Relaxed structures from a DFT study of the reaction OH* + AcOH → OAc* + H2O (surface group's replacement) on hydroxylated wurtzite ZnO(0001), with 5.6 bridging OH per nm²

They can include metastable forms and reference structures, such as a clean host or a free molecule. Learned potentials proposed many of the starting structures, and made any amorphous part.

A slab (C2H16O56Zn48), relaxed in r2SCAN+rVV10 with the first 54 atoms held:
122
Lattice="11.174 0 0 -5.587 9.677 0 0 0 30" pbc="T T F"
H 0.863 1.576 6
H 6.45 1.576 6
H 0.863 4.802 6
H 6.45 4.801 6
H 0.863 8.027 6
H 6.45 8.027 6
O 0.86 1.577 6.964
O 6.447 1.577 6.964
O 3.672 3.197 6.997
O 9.259 3.197 6.997
O 0.86 4.803 6.964
O 6.447 4.803 6.964
O -1.915 6.423 6.997
O 3.672 6.423 6.997
O 0.86 8.028 6.964
O 6.447 8.029 6.964
O -1.915 9.648 6.997
O 3.672 9.649 6.997
Zn 4.475 1.585 7.592
Zn 10.062 1.585 7.592
Zn 1.898 3.19 7.625
Zn 7.486 3.19 7.625
Zn -1.112 4.81 7.592
Zn 4.475 4.81 7.592
Zn -3.689 6.416 7.625
Zn 1.899 6.416 7.625
Zn -1.112 8.036 7.592
Zn 4.475 8.036 7.592
Zn -3.689 9.642 7.625
Zn 1.898 9.642 7.625
O 4.606 1.587 9.586
O 10.193 1.587 9.586
O 1.751 3.179 9.559
O 7.339 3.179 9.559
O -0.981 4.812 9.586
O 4.606 4.812 9.586
O 1.752 6.405 9.559
O 7.339 6.405 9.559
O -0.981 8.038 9.586
O 4.606 8.038 9.586
O -3.836 9.63 9.559
O 1.751 9.63 9.559
Zn 3.638 3.2 10.166
Zn 9.225 3.2 10.166
Zn -1.949 6.425 10.166
Zn 3.638 6.425 10.166
Zn -1.949 9.651 10.166
Zn 3.638 9.651 10.166
Zn 0.864 1.565 10.272
Zn 6.451 1.565 10.272
Zn 0.864 4.791 10.272
Zn 6.451 4.79 10.272
Zn 0.864 8.016 10.272
Zn 6.451 8.016 10.272
O 9.187 0.009 12.137
O 3.578 3.181 12.126
O 9.182 3.232 12.139
O 3.606 6.44 12.117
O -1.966 9.604 12.135
O 0.878 1.546 12.244
O 6.466 1.572 12.216
O 0.888 4.792 12.246
O 6.439 4.79 12.207
O -1.977 6.4 12.153
O 6.463 8.013 12.211
O 0.879 8.061 12.225
Zn 4.559 1.57 12.683
Zn 10.132 1.625 12.727
Zn 4.538 4.805 12.689
Zn 4.556 8.061 12.687
Zn -1.015 4.805 12.797
Zn -1.011 8 12.769
Zn 1.783 3.164 12.932
Zn 7.357 3.19 12.923
Zn 1.791 6.446 12.884
Zn 7.357 6.39 12.897
Zn -3.775 9.596 12.902
Zn 1.794 9.662 12.956
O 4.495 1.561 14.602
O 4.442 4.817 14.61
O 4.537 8.119 14.614
O 10.136 1.73 14.673
O -0.992 7.929 14.724
O -0.944 4.814 14.763
O 7.295 3.203 14.88
O 7.308 6.362 14.863
O 1.822 6.513 14.852
O -3.73 9.521 14.903
O 7.432 0.042 14.954
O 1.765 3.097 14.974
Zn 9.337 0.067 15.336
Zn 3.7 3.177 15.341
Zn -1.989 6.382 15.339
Zn 3.716 6.482 15.296
Zn -1.829 9.594 15.34
Zn 0.766 1.43 15.386
Zn 9.183 3.259 15.446
Zn 0.885 4.845 15.411
Zn 6.211 4.794 15.544
Zn 6.279 7.976 15.543
Zn 6.243 1.619 15.565
Zn 0.792 8.124 15.588
O 5.292 0.059 16.677
O 10.946 0.1 16.669
O 5.259 3.231 16.692
O 5.273 6.475 16.666
O -1.869 3.687 17.33
O 1.495 5.059 17.314
O -1.865 6.19 17.349
H -1.851 5.142 17.454
O 0.85 7.204 17.492
H 10.853 0.281 17.608
H 5.099 3.239 17.639
H -0.985 6.523 17.589
H 5.181 6.503 17.622
H -0.312 9.574 17.624
H 8.637 3.28 17.886
C 1.477 6.177 17.894
H 2.884 7.183 19.144
C 2.236 6.307 19.192
H 2.815 5.412 19.406
H 1.524 6.484 20.001

A slab (C2H16O56Zn48), relaxed in r2SCAN+rVV10 with the first 54 atoms held:
122
Lattice="11.174 0 0 -5.587 9.677 0 0 0 30" pbc="T T F"
H 0.863 1.576 6
H 6.45 1.576 6
H 0.863 4.802 6
H 6.45 4.802 6
H 0.863 8.027 6
H 6.45 8.027 6
O 0.86 1.577 6.964
O 6.447 1.577 6.964
O 3.672 3.197 6.997
O 9.259 3.197 6.997
O 0.86 4.803 6.964
O 6.447 4.803 6.964
O -1.915 6.423 6.997
O 3.672 6.423 6.997
O 0.86 8.028 6.964
O 6.447 8.029 6.964
O -1.915 9.648 6.997
O 3.672 9.648 6.997
Zn 4.475 1.585 7.592
Zn 10.062 1.585 7.592
Zn 1.898 3.19 7.626
Zn 7.486 3.19 7.626
Zn -1.112 4.81 7.592
Zn 4.475 4.81 7.592
Zn -3.688 6.416 7.626
Zn 1.898 6.416 7.626
Zn -1.112 8.036 7.592
Zn 4.475 8.036 7.592
Zn -3.688 9.642 7.626
Zn 1.898 9.642 7.626
O 4.606 1.587 9.586
O 10.193 1.587 9.586
O 1.752 3.179 9.559
O 7.339 3.179 9.559
O -0.981 4.812 9.586
O 4.606 4.812 9.586
O 1.752 6.405 9.559
O 7.339 6.405 9.559
O -0.981 8.038 9.586
O 4.606 8.038 9.586
O -3.836 9.63 9.559
O 1.752 9.63 9.559
Zn 3.638 3.2 10.166
Zn 9.225 3.2 10.166
Zn -1.949 6.425 10.166
Zn 3.638 6.425 10.166
Zn -1.949 9.651 10.166
Zn 3.638 9.651 10.166
Zn 0.864 1.565 10.272
Zn 6.451 1.565 10.272
Zn 0.864 4.791 10.272
Zn 6.451 4.79 10.272
Zn 0.864 8.016 10.272
Zn 6.451 8.016 10.272
O 3.606 3.214 12.126
O 9.17 3.206 12.14
O -1.977 6.445 12.147
O 3.599 6.423 12.115
O -1.997 9.653 12.13
O 3.588 9.653 12.134
O 0.874 1.544 12.223
O 6.488 1.583 12.227
O 0.888 4.761 12.229
O 6.436 4.762 12.217
O 6.432 8.05 12.211
O 0.91 8.021 12.253
Zn 4.571 1.596 12.673
Zn 10.14 1.583 12.709
Zn -1.019 4.8 12.675
Zn 4.528 8.03 12.75
Zn -1.001 8.079 12.692
Zn 4.539 4.833 12.772
Zn 7.305 6.408 12.819
Zn 1.807 3.132 12.91
Zn 1.822 6.367 12.93
Zn 7.367 3.193 12.99
Zn -3.802 9.621 12.964
Zn 1.799 9.668 12.957
O 4.56 1.613 14.587
O 10.109 1.626 14.638
O -1.024 4.888 14.641
O 4.474 4.892 14.694
O 4.461 8.041 14.664
O -0.983 8.087 14.672
O 7.342 6.409 14.772
O 1.836 3.051 14.908
O 1.776 6.274 14.915
Zn -1.974 6.5 14.943
O -3.762 9.583 14.948
O 7.363 0.012 14.991
O 7.399 3.223 14.994
Zn 3.741 3.219 15.317
Zn 0.873 7.962 15.324
Zn 3.719 0.032 15.382
Zn -1.861 3.25 15.354
Zn 0.781 4.652 15.402
Zn 3.714 9.676 15.38
Zn 0.688 1.515 15.581
Zn 6.245 1.616 15.611
Zn 6.266 4.842 15.606
Zn 3.726 6.481 15.632
Zn 6.264 8.008 15.563
O 10.891 0.06 16.697
O 5.268 3.214 16.723
O -0.243 3.345 16.668
O 5.625 6.445 16.703
O 4.999 0.267 16.931
O 0.243 7.513 17.233
O 2.877 7.321 17.372
H -0.087 8.443 17.408
H 4.682 0.878 17.603
H -0.323 3.455 17.62
H 5.377 6.665 17.625
H 1.171 7.433 17.558
H 5.28 9.571 17.646
H 5.174 3.372 17.667
H 2.171 9.652 18.303
C 3.437 7.904 18.385
O 4.562 7.652 18.825
C 2.593 8.976 19.051
H 1.75 8.51 19.569
H 3.182 9.53 19.778

A slab (C2H14O55Zn48), relaxed in r2SCAN+rVV10 with the first 54 atoms held:
119
Lattice="11.174 0 0 -5.587 9.677 0 0 0 30" pbc="T T F"
H 0.863 1.576 6
H 6.45 1.576 6
H 0.863 4.802 6
H 6.45 4.801 6
H 0.863 8.027 6
H 6.45 8.027 6
O 0.86 1.577 6.964
O 6.447 1.577 6.964
O 3.672 3.197 6.997
O 9.259 3.197 6.997
O 0.86 4.803 6.964
O 6.447 4.803 6.964
O -1.915 6.423 6.997
O 3.672 6.423 6.997
O 0.86 8.028 6.964
O 6.447 8.029 6.964
O -1.915 9.648 6.997
O 3.672 9.649 6.997
Zn 4.475 1.585 7.592
Zn 10.062 1.585 7.592
Zn 1.898 3.19 7.625
Zn 7.486 3.19 7.625
Zn -1.112 4.81 7.592
Zn 4.475 4.81 7.592
Zn -3.689 6.416 7.625
Zn 1.899 6.416 7.625
Zn -1.112 8.036 7.592
Zn 4.475 8.036 7.592
Zn -3.689 9.642 7.625
Zn 1.898 9.642 7.625
O 4.606 1.587 9.586
O 10.193 1.587 9.586
O 1.751 3.179 9.559
O 7.339 3.179 9.559
O -0.981 4.812 9.586
O 4.606 4.812 9.586
O 1.752 6.405 9.559
O 7.339 6.405 9.559
O -0.981 8.038 9.586
O 4.606 8.038 9.586
O -3.836 9.63 9.559
O 1.751 9.63 9.559
Zn 3.638 3.2 10.166
Zn 9.225 3.2 10.166
Zn -1.949 6.425 10.166
Zn 3.638 6.425 10.166
Zn -1.949 9.651 10.166
Zn 3.638 9.651 10.166
Zn 0.864 1.565 10.272
Zn 6.451 1.565 10.272
Zn 0.864 4.791 10.272
Zn 6.451 4.79 10.272
Zn 0.864 8.016 10.272
Zn 6.451 8.016 10.272
O 3.581 3.175 12.13
O 9.182 3.209 12.134
O -2.006 6.405 12.132
O 3.581 6.413 12.125
O -1.991 9.618 12.139
O 3.599 9.652 12.119
O 0.902 1.572 12.229
O 6.468 1.599 12.225
O 0.884 4.799 12.237
O 6.456 4.791 12.22
O 0.881 8.038 12.239
O 6.465 8.046 12.22
Zn 4.554 1.565 12.689
Zn 10.158 1.592 12.668
Zn -1.024 4.812 12.736
Zn 4.546 4.795 12.684
Zn -1.035 8.004 12.714
Zn 4.554 8.027 12.677
Zn 1.78 6.413 12.946
Zn 7.341 6.416 12.911
Zn 1.795 9.669 12.903
Zn 1.781 3.186 12.962
Zn 7.379 3.203 12.958
Zn -3.797 9.638 12.969
O 4.54 1.519 14.621
O 10.147 1.59 14.588
O 4.494 4.775 14.609
O 4.507 8.018 14.599
O -1.026 4.831 14.676
O -1.03 7.926 14.662
O 7.419 0.043 14.906
O 7.285 6.416 14.883
O 1.804 3.181 14.972
O 7.404 3.221 14.96
O 1.778 6.454 14.956
O -3.762 9.623 14.975
Zn 3.717 3.143 15.314
Zn 9.317 3.187 15.341
Zn -2.005 6.372 15.326
Zn 3.7 6.403 15.321
Zn -1.845 9.571 15.337
Zn 3.742 9.657 15.286
Zn 0.774 8.11 15.414
Zn 0.689 1.555 15.583
Zn 6.286 1.607 15.55
Zn 0.718 4.773 15.6
Zn 6.238 4.807 15.559
Zn 6.244 8.016 15.565
O -0.324 3.092 16.708
O 5.292 3.138 16.686
O 5.254 6.384 16.692
O -0.226 9.516 16.679
O 5.287 9.607 16.681
O 0.394 5.953 17.304
O -1.814 6.391 17.322
H 5.178 3.119 17.64
H 5.134 6.366 17.645
H -0.339 9.426 17.63
H 5.157 9.603 17.633
H -0.425 3.142 17.661
C -0.68 6.294 17.871
C -0.598 6.62 19.345
H 0.267 7.256 19.533
H -1.511 7.095 19.697
H -0.437 5.694 19.902

A slab (C2H14O55Zn48), relaxed in r2SCAN+rVV10 with the first 54 atoms held:
119
Lattice="11.174 0 0 -5.587 9.677 0 0 0 30" pbc="T T F"
H 0.863 1.576 6
H 6.45 1.576 6
H 0.863 4.802 6
H 6.45 4.801 6
H 0.863 8.027 6
H 6.45 8.027 6
O 0.86 1.577 6.964
O 6.447 1.577 6.964
O 3.672 3.197 6.997
O 9.259 3.197 6.997
O 0.86 4.803 6.964
O 6.447 4.803 6.964
O -1.915 6.423 6.997
O 3.672 6.423 6.997
O 0.86 8.028 6.964
O 6.447 8.029 6.964
O -1.915 9.648 6.997
O 3.672 9.649 6.997
Zn 4.475 1.585 7.592
Zn 10.062 1.585 7.592
Zn 1.898 3.19 7.625
Zn 7.486 3.19 7.625
Zn -1.112 4.81 7.592
Zn 4.475 4.81 7.592
Zn -3.689 6.416 7.625
Zn 1.899 6.416 7.625
Zn -1.112 8.036 7.592
Zn 4.475 8.036 7.592
Zn -3.689 9.642 7.625
Zn 1.898 9.642 7.625
O 4.606 1.587 9.586
O 10.193 1.587 9.586
O 1.751 3.179 9.559
O 7.339 3.179 9.559
O -0.981 4.812 9.586
O 4.606 4.812 9.586
O 1.752 6.405 9.559
O 7.339 6.405 9.559
O -0.981 8.038 9.586
O 4.606 8.038 9.586
O -3.836 9.63 9.559
O 1.751 9.63 9.559
Zn 3.638 3.2 10.166
Zn 9.225 3.2 10.166
Zn -1.949 6.425 10.166
Zn 3.638 6.425 10.166
Zn -1.949 9.651 10.166
Zn 3.638 9.651 10.166
Zn 0.864 1.565 10.272
Zn 6.451 1.565 10.272
Zn 0.864 4.791 10.272
Zn 6.451 4.79 10.272
Zn 0.864 8.016 10.272
Zn 6.451 8.016 10.272
O 3.603 3.162 12.141
O 9.169 3.213 12.127
O -2.016 6.441 12.119
O -1.967 9.624 12.119
O 3.627 9.665 12.128
O 0.883 1.569 12.221
O 6.46 1.598 12.231
O 0.899 4.798 12.246
O 6.446 4.776 12.22
O 3.573 6.423 12.15
O 0.897 8.026 12.25
O 6.445 8.02 12.202
Zn 10.149 1.618 12.705
Zn -1.039 4.831 12.662
Zn 4.543 4.799 12.698
Zn -1.027 8.021 12.734
Zn 4.557 8.034 12.728
Zn 4.557 1.546 12.755
Zn 1.797 3.163 12.924
Zn 7.331 6.406 12.904
Zn -3.783 9.609 12.887
Zn 1.812 9.675 12.882
Zn 7.376 3.198 12.978
Zn 1.778 6.411 12.98
O 10.16 1.712 14.641
O 4.455 4.783 14.629
O -1.039 4.923 14.579
O 4.515 1.463 14.691
O -0.987 7.962 14.674
O 4.529 8.055 14.658
O -3.765 9.584 14.831
O 7.479 0.06 14.867
O 7.267 6.383 14.86
O 1.8 3.114 14.956
O 7.408 3.214 14.977
O 1.743 6.415 15.082
Zn 9.375 0.051 15.302
Zn 3.727 3.122 15.324
Zn -2.017 6.429 15.288
Zn 0.774 1.46 15.415
Zn -1.846 3.314 15.388
Zn 0.708 4.705 15.448
Zn 3.723 6.435 15.353
Zn 0.81 8.172 15.395
Zn -1.895 9.506 15.486
Zn 6.294 1.591 15.578
Zn 6.229 4.801 15.561
Zn 6.329 8.029 15.637
O 10.95 0.076 16.656
O 5.293 3.174 16.698
O 5.284 6.415 16.723
O -0.055 9.556 16.706
O -0.41 3.653 16.816
O -2.91 8.38 17.158
O -1.877 6.4 17.311
H -0.751 4.247 17.495
H 10.9 0.218 17.604
H 5.176 3.174 17.651
H 5.155 6.394 17.674
H -0.099 9.481 17.663
C -2.424 7.422 17.822
C -2.517 7.494 19.327
H -3.57 7.551 19.61
H -2.051 8.418 19.673
H -2.051 6.636 19.804

A slab (C2H14O55Zn48), relaxed in r2SCAN+rVV10 with the first 54 atoms held:
119
Lattice="11.174 0 0 -5.587 9.677 0 0 0 30" pbc="T T F"
H 0.863 1.576 6
H 6.45 1.576 6
H 0.863 4.802 6
H 6.45 4.801 6
H 0.863 8.027 6
H 6.45 8.027 6
O 0.86 1.577 6.964
O 6.447 1.577 6.964
O 3.672 3.197 6.997
O 9.259 3.197 6.997
O 0.86 4.803 6.964
O 6.447 4.803 6.964
O -1.915 6.423 6.997
O 3.672 6.423 6.997
O 0.86 8.028 6.964
O 6.447 8.029 6.964
O -1.915 9.648 6.997
O 3.672 9.649 6.997
Zn 4.475 1.585 7.592
Zn 10.062 1.585 7.592
Zn 1.898 3.19 7.625
Zn 7.486 3.19 7.625
Zn -1.112 4.81 7.592
Zn 4.475 4.81 7.592
Zn -3.689 6.416 7.625
Zn 1.899 6.416 7.625
Zn -1.112 8.036 7.592
Zn 4.475 8.036 7.592
Zn -3.689 9.642 7.625
Zn 1.898 9.642 7.625
O 4.606 1.587 9.586
O 10.193 1.587 9.586
O 1.751 3.179 9.559
O 7.339 3.179 9.559
O -0.981 4.812 9.586
O 4.606 4.812 9.586
O 1.752 6.405 9.559
O 7.339 6.405 9.559
O -0.981 8.038 9.586
O 4.606 8.038 9.586
O -3.836 9.63 9.559
O 1.751 9.63 9.559
Zn 3.638 3.2 10.166
Zn 9.225 3.2 10.166
Zn -1.949 6.425 10.166
Zn 3.638 6.425 10.166
Zn -1.949 9.651 10.166
Zn 3.638 9.651 10.166
Zn 0.864 1.565 10.272
Zn 6.451 1.565 10.272
Zn 0.864 4.791 10.272
Zn 6.451 4.79 10.272
Zn 0.864 8.016 10.272
Zn 6.451 8.016 10.272
O 3.581 3.179 12.118
O 9.182 3.219 12.141
O 3.589 6.418 12.114
O -1.991 9.618 12.141
O 3.582 9.659 12.118
O 0.893 1.557 12.223
O 6.48 1.593 12.223
O 0.884 4.782 12.229
O 6.455 4.776 12.218
O -1.989 6.419 12.186
O 0.885 8.045 12.228
O 6.455 8.051 12.218
Zn 4.563 1.574 12.675
Zn 10.15 1.587 12.675
Zn -1 4.788 12.746
Zn 4.537 4.795 12.679
Zn -0.998 8.049 12.746
Zn 4.537 8.042 12.677
Zn 1.779 6.413 12.923
Zn 7.298 6.413 12.867
Zn 1.788 9.663 12.95
Zn 1.787 3.165 12.95
Zn 7.378 3.188 12.977
Zn -3.796 9.639 12.976
O 4.546 1.558 14.59
O 10.133 1.599 14.589
O 4.5 4.796 14.597
O 4.5 8.039 14.596
O -0.982 4.85 14.733
O -0.979 7.985 14.733
O 7.404 0.035 14.941
O 1.817 3.12 14.943
O 1.778 6.415 14.879
O 7.286 6.415 14.883
O 7.41 3.229 14.975
Zn -2.007 6.418 14.963
O -3.763 9.602 14.975
Zn 3.721 3.164 15.312
Zn 3.68 6.418 15.295
Zn 3.722 9.671 15.311
Zn 9.315 3.188 15.382
Zn -1.858 9.646 15.38
Zn 0.676 1.544 15.592
Zn 6.263 1.611 15.591
Zn 0.82 4.736 15.591
Zn 6.222 4.801 15.574
Zn 6.222 8.031 15.573
Zn 0.823 8.097 15.594
O 5.238 0.104 16.708
O -0.354 3.047 16.709
O 5.28 3.217 16.684
O 5.259 6.418 16.679
O 5.281 9.617 16.682
O 1.298 5.292 17.484
O 1.341 7.551 17.481
H 5.141 3.164 17.633
H -0.316 3.274 17.641
H 5.116 6.426 17.629
H -0.322 9.578 17.646
H 5.141 9.675 17.63
C 1.575 6.418 17.983
C 2.229 6.4 19.349
H 2.934 5.572 19.416
H 2.717 7.348 19.561
H 1.456 6.231 20.103

A slab (C2H14O55Zn48), relaxed in r2SCAN+rVV10 with the first 54 atoms held:
119
Lattice="11.174 0 0 -5.587 9.677 0 0 0 30" pbc="T T F"
H 0.863 1.576 6
H 6.45 1.576 6
H 0.863 4.802 6
H 6.45 4.802 6
H 0.863 8.027 6
H 6.45 8.027 6
O 0.86 1.577 6.964
O 6.447 1.577 6.964
O 3.672 3.197 6.997
O 9.259 3.197 6.997
O 0.86 4.803 6.964
O 6.447 4.803 6.964
O -1.915 6.423 6.997
O 3.672 6.423 6.997
O 0.86 8.028 6.964
O 6.447 8.029 6.964
O -1.915 9.648 6.997
O 3.672 9.648 6.997
Zn 4.475 1.585 7.592
Zn 10.062 1.585 7.592
Zn 1.898 3.19 7.626
Zn 7.486 3.19 7.626
Zn -1.112 4.81 7.592
Zn 4.475 4.81 7.592
Zn -3.688 6.416 7.626
Zn 1.898 6.416 7.626
Zn -1.112 8.036 7.592
Zn 4.475 8.036 7.592
Zn -3.688 9.642 7.626
Zn 1.898 9.642 7.626
O 4.606 1.587 9.586
O 10.193 1.587 9.586
O 1.752 3.179 9.559
O 7.339 3.179 9.559
O -0.981 4.812 9.586
O 4.606 4.812 9.586
O 1.752 6.405 9.559
O 7.339 6.405 9.559
O -0.981 8.038 9.586
O 4.606 8.038 9.586
O -3.836 9.63 9.559
O 1.752 9.63 9.559
Zn 3.638 3.2 10.166
Zn 9.225 3.2 10.166
Zn -1.949 6.425 10.166
Zn 3.638 6.425 10.166
Zn -1.949 9.651 10.166
Zn 3.638 9.651 10.166
Zn 0.864 1.565 10.272
Zn 6.451 1.565 10.272
Zn 0.864 4.791 10.272
Zn 6.451 4.79 10.272
Zn 0.864 8.016 10.272
Zn 6.451 8.016 10.272
O 3.598 3.185 12.119
O 9.182 3.219 12.139
O -2.005 6.432 12.131
O 3.581 6.424 12.126
O -1.992 9.628 12.134
O 3.582 9.662 12.13
O 0.882 1.551 12.226
O 6.489 1.578 12.228
O 0.882 4.789 12.239
O 6.465 4.78 12.219
O 0.885 8.028 12.237
O 6.456 8.036 12.219
Zn 4.571 1.569 12.669
Zn 10.141 1.596 12.689
Zn -1.035 4.833 12.714
Zn 4.555 4.809 12.677
Zn -1.023 8.025 12.734
Zn 4.545 8.042 12.683
Zn 1.794 3.159 12.906
Zn 1.78 6.413 12.946
Zn 7.341 6.411 12.907
Zn 7.377 3.188 12.97
Zn -3.795 9.624 12.957
Zn 1.782 9.642 12.962
O 4.56 1.567 14.589
O 10.129 1.642 14.621
O 4.507 4.815 14.599
O 4.496 8.062 14.609
O -1.028 4.908 14.661
O -1.025 8.002 14.674
O 1.831 3.112 14.909
O 7.284 6.412 14.878
O 7.412 3.207 14.976
O 1.78 6.378 14.956
O -3.77 9.608 14.96
O 1.806 9.65 14.971
Zn 9.306 0.017 15.313
Zn 3.741 3.176 15.286
Zn -1.845 3.265 15.338
Zn 3.703 6.433 15.319
Zn -2.006 6.461 15.32
Zn -1.855 9.645 15.338
Zn 0.773 4.725 15.421
Zn 0.7 1.549 15.552
Zn 6.276 1.598 15.585
Zn 6.245 4.815 15.565
Zn 6.241 8.024 15.557
Zn 0.72 8.056 15.597
O 10.881 0.025 16.686
O 5.27 0.059 16.707
O 5.289 3.226 16.682
O -0.228 3.325 16.684
O 5.26 6.452 16.69
O -1.83 6.444 17.318
O 0.382 6.859 17.296
H 10.766 0.055 17.639
H 5.159 3.232 17.633
H -0.337 3.423 17.634
H 5.145 6.475 17.643
H 5.173 0.013 17.662
C -0.696 6.536 17.867
C -0.627 6.237 19.348
H 0.269 5.659 19.573
H -1.521 5.719 19.687
H -0.543 7.183 19.888

A slab (C2H14O55Zn48), relaxed in r2SCAN+rVV10 with the first 54 atoms held:
119
Lattice="11.174 0 0 -5.587 9.677 0 0 0 30" pbc="T T F"
H 0.863 1.576 6
H 6.45 1.576 6
H 0.863 4.802 6
H 6.45 4.802 6
H 0.863 8.027 6
H 6.45 8.027 6
O 0.86 1.577 6.964
O 6.447 1.577 6.964
O 3.672 3.197 6.997
O 9.259 3.197 6.997
O 0.86 4.803 6.964
O 6.447 4.803 6.964
O -1.915 6.423 6.997
O 3.672 6.423 6.997
O 0.86 8.028 6.964
O 6.447 8.029 6.964
O -1.915 9.648 6.997
O 3.672 9.648 6.997
Zn 4.475 1.585 7.592
Zn 10.062 1.585 7.592
Zn 1.898 3.19 7.626
Zn 7.486 3.19 7.626
Zn -1.112 4.81 7.592
Zn 4.475 4.81 7.592
Zn -3.688 6.416 7.626
Zn 1.898 6.416 7.626
Zn -1.112 8.036 7.592
Zn 4.475 8.036 7.592
Zn -3.688 9.642 7.626
Zn 1.898 9.642 7.626
O 4.606 1.587 9.586
O 10.193 1.587 9.586
O 1.752 3.179 9.559
O 7.339 3.179 9.559
O -0.981 4.812 9.586
O 4.606 4.812 9.586
O 1.752 6.405 9.559
O 7.339 6.405 9.559
O -0.981 8.038 9.586
O 4.606 8.038 9.586
O -3.836 9.63 9.559
O 1.752 9.63 9.559
Zn 3.638 3.2 10.166
Zn 9.225 3.2 10.166
Zn -1.949 6.425 10.166
Zn 3.638 6.425 10.166
Zn -1.949 9.651 10.166
Zn 3.638 9.651 10.166
Zn 0.864 1.565 10.272
Zn 6.451 1.565 10.272
Zn 0.864 4.791 10.272
Zn 6.451 4.79 10.272
Zn 0.864 8.016 10.272
Zn 6.451 8.016 10.272
O 3.587 3.178 12.126
O 9.183 3.214 12.137
O -2.006 6.416 12.131
O 3.59 6.417 12.123
O -1.992 9.622 12.138
O 3.588 9.657 12.125
O 0.892 1.566 12.229
O 6.478 1.585 12.228
O 0.882 4.796 12.235
O 6.462 4.782 12.217
O 0.881 8.032 12.235
O 6.463 8.046 12.218
Zn 4.562 1.566 12.682
Zn 10.15 1.592 12.68
Zn -1.028 4.822 12.729
Zn 4.552 4.797 12.68
Zn -1.03 8.012 12.724
Zn 4.553 8.038 12.678
Zn 1.786 3.178 12.943
Zn 1.786 6.415 12.933
Zn 7.339 6.413 12.901
Zn 1.787 9.65 12.939
Zn 7.378 3.192 12.964
Zn -3.797 9.636 12.965
O 4.548 1.537 14.611
O 10.135 1.611 14.607
O 4.508 4.785 14.604
O 4.51 8.044 14.601
O -1.029 4.869 14.673
O -1.034 7.954 14.669
O 1.814 3.169 14.95
O 1.804 6.421 14.931
O 7.273 6.415 14.869
O 1.814 9.667 14.944
O 7.408 3.205 14.969
O -3.768 9.627 14.972
Zn -1.849 3.224 15.336
Zn 3.727 3.156 15.304
Zn -2.022 6.413 15.32
Zn 3.719 6.415 15.307
Zn -1.85 9.6 15.335
Zn 3.727 9.671 15.302
Zn 0.745 4.79 15.527
Zn 0.74 8.044 15.521
Zn 0.691 1.569 15.572
Zn 6.283 1.584 15.567
Zn 6.247 4.803 15.561
Zn 6.246 8.026 15.56
O -0.272 3.215 16.702
O 5.29 3.163 16.687
O 5.268 6.413 16.689
O -0.263 9.582 16.697
O 5.285 9.657 16.688
O 0.3 6.37 17.126
O -1.93 6.366 17.337
H 5.17 3.163 17.64
H 5.151 6.413 17.642
H 5.162 9.65 17.64
H -0.395 3.213 17.655
H -0.382 9.545 17.65
C -0.764 6.323 17.814
C -0.615 6.201 19.311
H -0.053 5.293 19.537
H -0.019 7.037 19.682
H -1.58 6.177 19.81

A slab (C2H14O55Zn48), relaxed in r2SCAN+rVV10 with the first 54 atoms held:
119
Lattice="11.174 0 0 -5.587 9.677 0 0 0 30" pbc="T T F"
H 0.863 1.576 6
H 6.45 1.576 6
H 0.863 4.802 6
H 6.45 4.801 6
H 0.863 8.027 6
H 6.45 8.027 6
O 0.86 1.577 6.964
O 6.447 1.577 6.964
O 3.672 3.197 6.997
O 9.259 3.197 6.997
O 0.86 4.803 6.964
O 6.447 4.803 6.964
O -1.915 6.423 6.997
O 3.672 6.423 6.997
O 0.86 8.028 6.964
O 6.447 8.029 6.964
O -1.915 9.648 6.997
O 3.672 9.649 6.997
Zn 4.475 1.585 7.592
Zn 10.062 1.585 7.592
Zn 1.898 3.19 7.625
Zn 7.486 3.19 7.625
Zn -1.112 4.81 7.592
Zn 4.475 4.81 7.592
Zn -3.689 6.416 7.625
Zn 1.899 6.416 7.625
Zn -1.112 8.036 7.592
Zn 4.475 8.036 7.592
Zn -3.689 9.642 7.625
Zn 1.898 9.642 7.625
O 4.606 1.587 9.586
O 10.193 1.587 9.586
O 1.751 3.179 9.559
O 7.339 3.179 9.559
O -0.981 4.812 9.586
O 4.606 4.812 9.586
O 1.752 6.405 9.559
O 7.339 6.405 9.559
O -0.981 8.038 9.586
O 4.606 8.038 9.586
O -3.836 9.63 9.559
O 1.751 9.63 9.559
Zn 3.638 3.2 10.166
Zn 9.225 3.2 10.166
Zn -1.949 6.425 10.166
Zn 3.638 6.425 10.166
Zn -1.949 9.651 10.166
Zn 3.638 9.651 10.166
Zn 0.864 1.565 10.272
Zn 6.451 1.565 10.272
Zn 0.864 4.791 10.272
Zn 6.451 4.79 10.272
Zn 0.864 8.016 10.272
Zn 6.451 8.016 10.272
O 3.594 3.133 12.149
O 9.208 3.251 12.143
O -1.984 6.429 12.138
O 3.618 6.386 12.116
O -1.996 9.611 12.133
O 3.589 9.663 12.127
O 0.878 1.589 12.213
O 0.854 4.77 12.24
O 6.461 4.806 12.21
O 0.928 8.035 12.224
O 6.44 8.036 12.207
O 6.445 1.6 12.257
Zn 10.146 1.607 12.683
Zn 4.556 4.761 12.688
Zn -0.992 8.024 12.705
Zn 4.537 8.029 12.687
Zn 4.533 1.522 12.778
Zn -1.031 4.855 12.83
Zn 7.399 3.225 12.904
Zn 1.803 6.375 12.877
Zn 7.359 6.43 12.894
Zn -3.826 9.645 12.907
Zn 1.793 9.67 12.929
Zn 1.786 3.174 12.967
O 10.085 1.627 14.599
O 4.535 4.675 14.615
O -0.848 8.015 14.627
O 4.449 8.011 14.611
O 4.505 1.361 14.75
O -1.061 4.981 14.802
O 1.859 6.311 14.844
O 7.43 3.287 14.905
O 7.3 6.45 14.853
O -3.885 9.645 14.866
O 7.38 0.069 14.97
O 1.82 3.139 14.973
Zn 3.744 6.331 15.298
Zn 3.729 9.673 15.324
Zn 6.341 1.705 15.396
Zn 3.728 3.067 15.354
Zn -1.843 3.259 15.372
Zn -1.989 6.59 15.406
Zn 0.941 7.982 15.359
Zn -2.01 9.422 15.381
Zn 6.283 4.838 15.519
Zn 6.226 8.033 15.52
Zn 0.649 1.552 15.58
Zn 0.768 4.75 15.58
O -0.37 3.025 16.715
O 5.351 3.027 16.686
O 5.291 6.329 16.672
O 5.281 9.591 16.679
O -2.186 8.011 16.846
O 1.049 7.796 17.326
O 0.593 5.589 17.446
H -2.948 8.007 17.433
H 5.275 2.885 17.634
H -0.293 3.433 17.581
H 5.117 6.27 17.615
H 5.122 9.657 17.624
C 0.709 6.746 17.941
C 0.377 6.909 19.403
H -0.649 7.284 19.453
H 0.434 5.962 19.932
H 1.023 7.656 19.861
